DFT results

Q: What does harmonic transition-state theory on RPBE//rev-vdW-DF2 give for the surface reaction Al(CH3)2(ads) + TaCl5(ads) → Al(CH3)2Cl(ads) + TaCl4(ads) on Al-terminated Al3Ta(110)?
A: The log10 k_fwd (s⁻¹ per site, unit coverages) at 200 °C is 9.1, the log10 k_fwd (s⁻¹ per site, unit coverages) at 300 °C is 9.7 and the log10 k_fwd (s⁻¹ per site, unit coverages) at 400 °C is 10.1.